HN(CH3)2 adsorbed on Cu(111) / rev-vdW-DF2 / shortest bond from adsorbate N to surface Cu 2.15 Å / C-N bond length within the adsorbate 1.48 Å